{"compound": "Pr₂Co₁₄Al₃", "space_group": "R-3m", "method": "DFT-r2SCAN", "net moment without 4f moments [μB per formula unit]": 21.71, "magnetisation without 4f moments [T]": 0.98, "spin polarisation at Fermi level percent without 4f moments": -56}
{"compound": "Sm₅Ru₂O₁₂", "space_group": "C2/m", "method": "DFT-r2SCAN", "net moment without 4f moments [μB per formula unit]": 0.00}
{"compound": "K2PmPuTe4", "space_group": "P2/m", "method": "r²SCAN+rVV10", "net moment without 4f moments [μB per formula unit]": 0.00}
{"compound": "HoCo₅P₃", "space_group": "Pnma", "method": "DFT-r2SCAN", "net moment without 4f moments [μB per formula unit]": 0.00}
{"compound": "PrFe4Sb12", "space_group": "Im-3", "method": "DFT-r2SCAN", "net moment without 4f moments [μB per formula unit]": 0.00}
{"compound": "TmMoO₄", "space_group": "C2/c", "method": "r²SCAN+U", "net moment without 4f moments [μB per formula unit]": 0.00}
{"compound": "CsCl-type DyCd", "method": "DFT-r2SCAN", "net moment without 4f moments [μB per formula unit]": 0.00}
{"compound": "Nd₇MnBr₁₂", "space_group": "R-3", "method": "r²SCAN+rVV10", "net moment without 4f moments [μB per formula unit]": 0.00}
{"compound": "Cs₂Tb₂NpSe₆", "space_group": "C2/m", "method": "r²SCAN+rVV10", "net moment without 4f moments [μB per formula unit]": 0.00}
{"compound": "SmRh3B", "space_group": "Pm-3m", "method": "DFT-r2SCAN", "net moment without 4f moments [μB per formula unit]": 0.58, "magnetisation without 4f moments [T]": 0.092, "spin polarisation at Fermi level percent without 4f moments": -8}
{"compound": "Er₅CoSb₂", "space_group": "Pnma", "method": "r²SCAN+rVV10", "net moment without 4f moments [μB per formula unit]": 0.31, "magnetisation without 4f moments [T]": 0.018, "spin polarisation at Fermi level percent without 4f moments": 27}
{"compound": "Ra₂PmRuO₆", "space_group": "Fm-3m", "method": "DFT-r2SCAN", "net moment without 4f moments [μB per formula unit]": 0.00}
{"compound": "TmCo3P2", "space_group": "Pmmn", "method": "DFT-r2SCAN", "net moment without 4f moments [μB per formula unit]": 1.08, "magnetisation without 4f moments [T]": 0.17, "spin polarisation at Fermi level percent without 4f moments": 10}
{"compound": "Ho₂Co₃Si₅", "space_group": "C2/c", "method": "DFT-r2SCAN", "net moment without 4f moments [μB per formula unit]": 0.69, "magnetisation without 4f moments [T]": 0.055, "spin polarisation at Fermi level percent without 4f moments": -3}
{"compound": "Dy₂Ni₃B₆", "space_group": "Cmmm", "method": "DFT-r2SCAN", "net moment without 4f moments [μB per formula unit]": 0.55, "magnetisation without 4f moments [T]": 0.055, "spin polarisation at Fermi level percent without 4f moments": 18}
{"compound": "Na₄PrPu₃S₈", "space_group": "R-3m", "method": "DFT-r2SCAN", "net moment without 4f moments [μB per formula unit]": 15.00, "magnetisation without 4f moments [T]": 0.45}
{"compound": "SmFeC₂", "space_group": "Amm2", "method": "DFT-r2SCAN", "net moment without 4f moments [μB per formula unit]": 0.00}
{"compound": "NdFeSi2", "space_group": "Cmcm", "method": "DFT-r2SCAN", "net moment without 4f moments [μB per formula unit]": 0.00}
{"compound": "BaSm₂CoO₅", "space_group": "Immm", "method": "r²SCAN+U", "net moment without 4f moments [μB per formula unit]": 0.00}
{"compound": "PrCr2Si2C", "space_group": "P4/mmm", "method": "DFT-r2SCAN", "net moment without 4f moments [μB per formula unit]": 0.00}
{"compound": "HoMn6Ge6", "space_group": "P6/mmm", "method": "DFT-r2SCAN", "net moment without 4f moments [μB per formula unit]": 0.00}
{"compound": "Sm₃ReO₇", "space_group": "Amm2", "method": "DFT-r2SCAN", "net moment without 4f moments [μB per formula unit]": 0.00}
{"compound": "SmRu₂", "space_group": "Fd-3m", "method": "DFT-r2SCAN", "net moment without 4f moments [μB per formula unit]": 0.32, "magnetisation without 4f moments [T]": 0.068, "spin polarisation at Fermi level percent without 4f moments": -41}
{"compound": "Tm₂Cu₂O₅", "space_group": "Pna2₁", "method": "DFT-r2SCAN", "net moment without 4f moments [μB per formula unit]": 0.00}
{"compound": "K3Tm3US8", "space_group": "R-3m", "method": "r²SCAN+rVV10", "net moment without 4f moments [μB per formula unit]": 0.00}
{"compound": "NaNd₂RuO₆", "space_group": "P2₁/c", "method": "DFT-r2SCAN", "net moment without 4f moments [μB per formula unit]": 0.00}
{"compound": "PrVGe₃", "space_group": "P6₃/mmc", "method": "DFT-r2SCAN", "net moment without 4f moments [μB per formula unit]": 0.00}
{"compound": "BaSmCuO₂(BO₃)", "space_group": "P4bm", "method": "DFT-r2SCAN", "net moment without 4f moments [μB per formula unit]": 0.00}
{"compound": "Ba₄Sm₂Cu₂O₉", "space_group": "P-4n2", "method": "DFT-r2SCAN", "net moment without 4f moments [μB per formula unit]": 0.00}
{"compound": "Na₃Er₂PuS₆", "space_group": "C2/m", "method": "DFT-r2SCAN", "net moment without 4f moments [μB per formula unit]": 0.00}
{"compound": "Cs3Ho3NpS8", "space_group": "R-3m", "method": "r²SCAN+rVV10", "net moment without 4f moments [μB per formula unit]": 3, "magnetisation without 4f moments [T]": 0.078}
{"compound": "Sr2NdCu2GaO7", "space_group": "Ima2", "method": "DFT-r2SCAN", "net moment without 4f moments [μB per formula unit]": 0.00}